* β-Ga2O3 (space group C2/m), Fe on Ga's site next to Li on Ga's site, charge +1, spin 3, on the Ga site with 4 O at a mean 1.84 Å and the Ga site with 6 O at a mean 2.00 Å, about C1 symmetry, nucleus: O with 2 Ga at 1.89 to 2.01 Å and 1 Li at 1.92 Å, 3.54 Å from the atom with the most spin: DD-PBE0 on HSE06 geometries isotropic hyperfine interaction with the oxygen-17 nucleus -10.6 MHz, uniaxial hyperfine constant b of the oxygen-17 nucleus (A∥ = a + 2b) -21.0 MHz, ¹⁷O NQCC -12.3 MHz, ∫(ρ↑ − ρ↓) dV over the atom's Voronoi cell 0.820 electrons
* AlMe2(OiPr) adsorbed on Si(100)-(2×1), with one NH2 and one H on each dimer, and every NH2 on the same side of the row, coverage 0.85 per nm², intact: r2SCAN+rVV10 net Bader charge of the adsorbate -0.01 e, adsorption-induced vacuum level shift 0.62 eV
* FeCo (space group Pm3̄m, cubic), tensile loading in the [100] direction, uniaxial stress state: DFT-r2SCAN (remark: not checked against measurements; the functionals may not fail in the same way) engineering strain at the peak of the tensile stress–strain curve 19.2 %
* In-Ga-Zn oxide (amorphous, 1:1:4 metal atomic ratio), Ga atom (bonded to 4 O; 2.83 Å from the defect) at interstitial H (charge +1; as a hydroxyl; nearest metals Zn at 2.4 Å, Ga at 2.4 Å, Zn at 2.6 Å, In at 2.7 Å and Ga at 2.8 Å): HSE06 on r2SCAN geometries (remark: such values missed their lab check; a learned potential made the glass; includes a lasting rearrangement of the glass) C_Q (e²qQ/h) of ⁷¹Ga 17.5 MHz
* Cu (space group Fm3̄m, cubic), periodically ordered alloy containing 1 Mn_Cu per 16 Cu lattice sites, neutral Cu₁₅Mn cell of space group Im-3m, uniaxial tension along [110], other stress components relaxed: DFT-r2SCAN (remark: not checked against measurements; earlier instabilities weren't tested) tensile σ_ideal (first true-stress peak) 4.97 GPa, engineering strain at the peak of the tensile stress–strain curve 7.5 %, relative change in theoretical tensile strength σth vs. the pure host -8.5 %
* gas-phase silylation Cu(hfac)(cod) + SiH4 → Cu(SiH3)(cod) + Hhfac, Hhfac: hexafluoroacetylacetone (enol), cod: 1,5-cyclooctadiene, hfac: hexafluoroacetylacetonate: ωB97M-V//ωB97X-D3(BJ) (remark: not checked against measurements) heat of reaction ΔH at 298 K 144.2 kJ mol⁻¹, ΔG_rxn (100 °C, 1 bar) 116.3 kJ mol⁻¹, ΔG_rxn (200 °C, 1 bar) 108.8 kJ mol⁻¹, ΔG_rxn (300 °C, 1 bar) 101.3 kJ mol⁻¹, ΔG_rxn (400 °C, 1 bar) 93.8 kJ mol⁻¹
* cubic Y2O3 (space group Ia-3), Ca on Y's site next to Si on Y's site, charge 0, C1 symmetry: RPBE at r2SCAN's lattice mean separation of the defect's silicon atom from 4 neighbouring oxygen atoms 1.698 Å
* aqueous [Rh(NH₃)₆]³⁺ ion, six-coordinate octahedral, total spin 0: B3LYP-D4/C-PCM with no outer waters largest harmonic vibrational wave number ν̃ 3543 cm^-1
* a-InGaO (In:Ga = 3:1), In atom (bonded to 5 O; 2.92 Å from the defect) at an O vacancy holding two H (charge +2; as one H on metal and a hydroxyl; the missing O was bonded to 3 In and 1 Ga; nearest metals In at 2.1 Å, Ga at 2.2 Å, In at 2.2 Å, In at 2.5 Å and In at 3.4 Å): LAK on r2SCAN geometries (remark: such values missed their lab check, which had only other elements; a learned potential made the glass) ¹¹⁵In quadrupolar coupling constant C_Q 197 MHz
* clean InP(110) surface after uptake of 12.2 I atoms/nm², reaction 1/2 I2(g) → I(surface), in-plane supercell area: 1.47 nm2: RPBE//r2SCAN+rVV10 (remark: r2SCAN+rVV10 missed its lab check on metals; a lower structure may exist; a rebuilt layer, which a real surface needn't reach) coverage-averaged reaction energy, 0 → this coverage -0.43 eV, coverage-averaged reaction energy, 10.9 nm⁻² → this coverage -0.11 eV
* O monovacancy next to 2 Al substituted for 2 Hf near the interface of amorphous InGaZnO₄ capped with amorphous HfO₂, in the amorphous HfO₂, 0.0 Å away from interface 1: TASK (remark: one site in one model; one charge is only metastable; the glass itself may hold the carrier; the defect moves or rebonds away from this site; includes a wider rearrangement of the stack; an unsure charge correction; the same calculation in HSE06 missed its lab check) E(+1/0) − EV, with EV of amorphous InGaZnO₄ -0.21 eV
* amorphous HfO₂ with a surface OH density of 6.7 nm⁻², S atom (bonded to 4 F) of intact adsorbed SF4, 0.84 nm⁻² coverage: PBEsol ΔSCF on r2SCAN+rVV10 geometries (remark: not checked against measurements; one small patch, and a learned potential made the glass; less sure, as electrons probably drifted into a level that the hole pulls down) EB(S 2p3/2) − EB(S 2p3/2 of S bonded to 4 F in gas-phase SF₄) -2.59 eV
* a-InZnO (In:Zn = 1:2), O atom (neighbours Zn at 1.93 Å (which has 5 O), Zn at 1.97 Å (4 O), Zn at 1.98 Å (4 O), Zn at 1.98 Å (4 O)), defect-free quenched configuration #3, spectral broadening 1 eV, measured ZnO peak used as the energy calibration standard: r2SCAN with half a core hole (remark: not checked against measurements; a learned potential made the glass) cross section at the 1st of 4 maxima in the O K-edge NEXAFS spectrum 1.13 Mb, σ_peak (O K-edge, 2nd of 4 peaks) 0.72 Mb, σ_abs at the 3rd of 4 O K-edge peaks 0.76 Mb, photoabsorption cross-section σ at O K-edge peak 4 of 4 0.61 Mb
* interstitial O near the interface of amorphous Al2O3 on amorphous InGaZn4O7, 0.7 Å into the amorphous Al2O3 from interface 1, bonded to 1 Al + 3 Zn at charge +1, bonded to 1 Al + 1 Ga + 1 Zn at charge -2, Fermi level at the VBM of amorphous InGaZn4O7, against O2 molecules: HISS (remark: one site in one model; the defect moves or rebonds away from this site; not converged with the cell's size; not checked against measurements) defect formation energy in charge state 0 1.12 eV
* MoSi2, (3 3 -2) surface, C11b structure, unreconstructed, vicinal to (110), second lowest-energy edge termination in PBEsol at midway chemical potentials, whose least coordinated atom is Si with 5 neighbours, stoichiometric: LDA on rescaled PBEsol geometries (remark: not checked against measurements) surface energy γ 2.69 J m⁻²
* cubic SrTiO3 (Pm-3m) with Hf on 6.25% of the Ti sites (1.0×10²¹ cm⁻³), periodic array of neutral dopants, at the undoped r2SCAN lattice: DFT-r2SCAN (remark: not checked against measurements; forms that distort the whole host were lower) average relative lattice constant change expected on relaxing the supercell 0.320 %, linear lattice dilation per unit dopant density 3.05 Å3, calculated shift in band-gap energy when only the dopants' lattice strain is included -0.022 eV
* AlN, Hᵢ–Be_Al, charge 0, atom: Be with 3 N at 1.72 Å and 3 Al at 2.59 Å, part of the defect: r2SCAN ΔSCF (remark: such values missed their lab check, which had only other elements; functionals differ on Be's initial-state shifts) Be 1s initial-state CLS vs. Be_Al (q = -1) 0.65 eV, core-hole screening contribution to the Be 1s binding-energy shift with respect to substitutional Be_Al with charge -1 0.20 eV
* TiC (space group Fm3̄m, cubic), V_C–Cl complex, Cl with 6 Ti and 12 C neighbors: PBEsol on rescaled r2SCAN geometries (remark: not checked against measurements; the lowest interstitial has a host atom off its site, which may take a high barrier to reach) interstitial Cl–vacancy binding energy without zero-point correction (positive = attractive) 3.66 eV, energy released when the vacancy captures an interstitial Cl atom (positive if exothermic, with r²SCAN zero-point correction) 3.66 eV
* α-cristobalite SiO2(101) with 4.9 single silanols per nm², reaction O-GeF3* + H2O → O-GeF2(OH)* + HF (co-reactant's ligand exchange; following O-H* + GeF4 → O-GeF3* + HF; the grafted Ge is bonded to one O of the surface), 1.63 nm² cell: r2SCAN+rVV10 saddle-point imaginary-mode frequency (lower bound) 446 cm^-1
* Al (space group Fm-3m), kink in the step along [011] on the (100) surface, unreconstructed, from the vicinal (11 -2 1) surface with kinks 8.5 Å apart and terraces 10.4 Å wide, mean over the Al atoms with 8 neighbours within 3.41 Å: DFT-PBEsol outward relaxation perpendicular to the vicinal surface relative to the bulk-terminated position 0.01 Å, mean signed deviation of bond lengths from their bulk values 0.1 %
* CH₃OH* → CH₂OH* + H* on Ru(101̄5) with 2.4 Me-amd per nm², 1.69 nm² cell, Me-amd: N,N'-dimethylacetamidinate: rev-vdW-DF2 stretched C-H bond length in the TS geometry (bond breaking) 1.48 Å, absolute value of the transition-state imaginary frequency, frozen slab 940 cm^-1, net QTAIM charge on the adsorbate in the transition state -0.18 e, zero-point energy correction to the forward activation energy -0.17 eV
* GeSe (amorphous), reaction Ge-Se + CH3OH → Ge-OCH3 + H-Se of one molecule with one Ge-Se bond, at one 2.41 Å bond picked for a low transition state and for a low product, with the attacked Ge bonded to 1 Se and 3 Ge, and the leaving Se to 2 Ge at an angle of 113° to the bond: r2SCAN+rVV10 (remark: a learned potential made the glass) calculated band gap at Γ of the host cell before the molecule is added 1.00 eV, calculated HOMO–LUMO gap of the reactant-complex cell at Γ 1.03 eV
* gas-phase ion-pair formation e⁻ + Sn(tBu)(NMe2) → Sn(tBu)⁻ + NMe2⁺ (rearranged) + e⁻: ωB97M-V//ωB97X-D3(BJ) (remark: not checked against measurements) thermochemical onset at 0 K 7.38 eV
* Si dangling bond (backed by one Ge, one O and one Si) with P in place of the Si near the interface of HfO2/SiO2 on Si0.5Ge0.5(001) strained to Si, depth 0.4 Å in Si₀.₅Ge₀.₅, interface 4 = lower (001) Si₀.₅Ge₀.₅ face meeting SiO₂: DFT-r2SCAN (remark: one site in one model; not checked against measurements) passivation reaction energy (negative if exothermic) exchanging atoms with black P and Si (Fermi level at mid-gap of Si0.5Ge0.5) -0.30 eV